We ran r2SCAN on CdGeO3 (space group R-3c) and found that its reciprocal of the direction-averaged inverse hole effective mass is 1.939 mₑ.